Computed values

Calculations on interstitial F in a stack of a-HfO2 between W(110) electrodes, O-enriched by 6.2 per nm² (N = 8.8×10¹³ cm⁻², 2.2 Å from the electrode's outermost plane at interface 1) with LAK (remark: one site in one model) yield a Bader electrons gained by the electrode from the defect of -0.53 and a Bader charge of the F atom of -0.80 e.